Computed values

## monoclinic SnGe2O6 (space group C2), point defect Bi_Sn, 1/4 substitution
HSE06+D3(BJ) results
calculated largest energy gap near the Fermi level: 1.676 eV
calculated E_gap (HOMO-LUMO): 1.476 eV
total spin magnetic moment of the cell: 1 Bohr magnetons
maximum local spin moment: 0.200 Bohr magnetons

## monoclinic SnGe2Si3N8 (space group Pm)
PBE0 results
calculated largest energy gap near the Fermi level: 4.495 eV
calculated E_gap (HOMO-LUMO): 4.495 eV

## monoclinic ordered Si0.5Ge0.5 (space group Pm)
AM05 results
calculated largest energy gap near the Fermi level: 0.261 eV
calculated E_gap (HOMO-LUMO): 0.261 eV
lab value: Si0.5Ge0.5 (alloy, amorphous): optical gap 1.45 eV (film, hydrogenated a-Si,Ge:H, about 50 at.% Ge, glow discharge, Tauc plot)

## MgCd2ZnS4 (space group P3m1), neutral S vacancy (next to 1 Cd and 3 Zn), 32-atom cell
HSE06@PBE results
calculated largest energy gap near the Fermi level: 2.130 eV
calculated E_gap (HOMO-LUMO): 2.130 eV

## InGaZnO4 (space group R3m), neutral Ga-on-In antisite, 28-atom cell
HSE06@PBE results
calculated largest energy gap near the Fermi level: 3.020 eV
calculated E_gap (HOMO-LUMO): 3.020 eV
lab value: undoped InGaZnO4 (R-3m): band gap 3.5 eV (single crystal)

## monoclinic Hg2Zn3S4Se (space group Cm), neutral point defect Zn_Hg (next to 4 S), 30 atoms/cell
RPBE results
calculated largest energy gap near the Fermi level: 0.759 eV
calculated E_gap (HOMO-LUMO): 0.759 eV

## antifluorite lithium oxide, neutral point defect V_Li, 24 atoms/cell
DFT (PBE) results
calculated largest energy gap near the Fermi level: 5.298 eV
calculated E_gap (HOMO-LUMO): 0.000 eV
lab value: undoped Li2O (Fm-3m): band gap 8.0 eV (single crystal)

## monoclinic ordered Sn0.75Ge0.25O2 (space group P2/m)
LAK results
calculated largest energy gap near the Fermi level: 1.525 eV
calculated E_gap (HOMO-LUMO): 1.525 eV